Simulation summary

compound	symmetry	case	functional	remark	⁹¹Zr dipolar hyperfine term T (A∥ = a_iso + 2T) [MHz]
monoclinic zirconium(IV) oxide	-	(C_O–Si_Zr) defect complex, charge +3, spin 1/2, on the O site with 3 Zr at a mean 2.09 Å, about C1 symmetry, nucleus: Zr with 7 O at 2.05 to 2.46 Å, 3.21 Å from the atom with the most spin	r2SCAN on HSE06 geometries	the isotropic part lacks core polarization; in a test radical the isotropic part was over 25% off the all-electron value	-2.65
HfZrO4	Pc	Ta on Hf's site, polar orthorhombic phase, Hf and Zr in alternate (001) planes, charge -2, spin 1/2, about C1 symmetry, nucleus: Zr with 7 O at 2.04 to 2.25 Å, 3.4 Å from the atom with the most spin	DD-PBE0 on HSE06 geometries	hardly checked against measurements for such a metal; this charge is never the stable one; the isotropic part lacks core polarization	0.85
monoclinic HfO2	P21/c	C on O's site next to Zr on Hf's site, charge -1, spin 1/2, on the O site with 4 Hf at a mean 2.20 Å, about C1 symmetry, nucleus: Zr with 6 O at 2.06 to 2.30 Å and 1 C at 2.18 Å, part of the defect, 2.18 Å from the atom with the most spin	PBEsol on HSE06 geometries	this charge is never the stable one; the isotropic part lacks core polarization	-8.19
2H-aluminium nitride	-	(Ca_Al–Zr_Al) defect complex, charge -1, spin 1/2, about Cs symmetry, nucleus: Zr with 5 N at 2.07 to 2.73 Å, part of the defect and with the most spin	DD-PBE0 on HSE06 geometries	hardly checked against measurements for such a metal; the orbital term is left out, and may be large; the isotropic part lacks core polarization	-12.0